DFT results

Within LAK on r2SCAN geometries, an In atom (bonded to 6 O; 2.67 Å from the defect) at interstitial H (charge +1; as a hydroxyl; nearest metals In at 2.6 Å, In at 2.7 Å, In at 2.7 Å, Ga at 2.9 Å and In at 3.0 Å) in a-InGaZnO (In:Ga:Zn = 10:1:1) (remark: such values missed their lab check, which had only other elements; a learned potential made the glass) is found to have a ¹¹⁵In nuclear quadrupole coupling constant (C_Q) of 251 MHz.
An In atom (bonded to 5 O; 3.51 Å from the defect) at interstitial H (charge -1; as H on metal; nearest metals In at 1.8 Å, In at 1.9 Å, Ga at 2.8 Å, Ga at 3.2 Å and In at 3.5 Å) in amorphous indium gallium oxide with an atomic In:Ga ratio of 3:1 was studied in HSE06 on r2SCAN geometries (remark: such values missed their lab check, which had only other elements; a learned potential made the glass; usually not the lowest form at this charge), where its ¹¹⁵In nuclear quadrupole coupling constant (C_Q) equals -309 MHz.
Within r2SCAN meta-GGA, an In atom (bonded to 5 O at 2.07 to 2.18 Å) in amorphous indium zinc oxide with an atomic In:Zn ratio of 1:3 (no defects, quench #4) (remark: such values missed their lab check, which had only other elements; a learned potential made the glass) is found to have a ¹¹⁵In nuclear quadrupole coupling constant (C_Q) of 284 MHz and an EFG tensor asymmetry of 0.26.
Within r2SCAN meta-GGA, an In atom (bonded to 5 O; 3.20 Å from the defect) at interstitial H (charge -1; as H on metal; nearest metals Ga at 1.6 Å, Zn at 2.0 Å, Ga at 2.6 Å, Zn at 3.1 Å and In at 3.2 Å) in low-density a-InGaZnO4 model with ρ = 5.53 g·cm⁻³ (remark: such values missed their lab check, which had only other elements; a learned potential made the glass; usually not the lowest form at this charge) is found to have a ¹¹⁵In nuclear quadrupole coupling constant (C_Q) of -214 MHz and an EFG tensor asymmetry of 0.48.
Within r2SCAN meta-GGA, an In atom (bonded to 6 O; 3.10 Å from the defect) at interstitial H (charge +1; as a hydroxyl; nearest metals In at 2.5 Å, In at 2.6 Å, In at 2.8 Å, Ga at 3.1 Å and In at 3.1 Å) in amorphous In-Ga-Zn oxide (In:Ga:Zn = 4:1:1) (remark: such values missed their lab check, which had only other elements; a learned potential made the glass) is found to have a ¹¹⁵In nuclear quadrupole coupling constant (C_Q) of -141 MHz and an EFG tensor asymmetry of 0.28.
An In atom (with a share of the trapped electrons; neighbours O at 2.14, 2.28 and 2.31 Å; nearest metal In at 3.00 Å; 2.92 Å from the defect) at an O vacancy holding one H (charge -1; as H on metal; the missing O was bonded to 4 In; nearest metals In at 1.9 Å, In at 2.4 Å, In at 2.7 Å, In at 2.9 Å and In at 3.5 Å) in a-InGaZnO (In:Ga:Zn = 2:1:1) was studied in LAK on r2SCAN geometries (remark: such values missed their lab check, which had only other elements; a learned potential made the glass; it may ionize in a larger cell; metals trap two of the electrons, and in HSE06 such forms are almost never as stable as charge +1), where its ¹¹⁵In nuclear quadrupole coupling constant (C_Q) equals -287 MHz and its EFG tensor asymmetry equals 0.82.
Within LAK on r2SCAN geometries, an In atom (bonded to 5 O at 2.12 to 2.23 Å) in amorphous In2O3 (defect-free, quenched sample 2) (remark: such values missed their lab check, which had only other elements; a learned potential made the glass; the sign means little, as η is near 1) is found to have a ¹¹⁵In nuclear quadrupole coupling constant (C_Q) of 140 MHz.
An In atom (bonded to 5 O; 3.23 Å from the defect) at an O vacancy holding two H (charge +2; as one H on metal and a hydroxyl; the missing O was bonded to 2 In and 1 Zn; nearest metals Zn at 1.9 Å, In at 2.0 Å, In at 2.3 Å, In at 3.2 Å and In at 3.4 Å) in amorphous indium zinc oxide with an atomic In:Zn ratio of 1:1 was studied in HSE06 on r2SCAN geometries (remark: such values missed their lab check, which had only other elements; a learned potential made the glass; the sign means little, as η is near 1), where its ¹¹⁵In nuclear quadrupole coupling constant (C_Q) equals 272 MHz.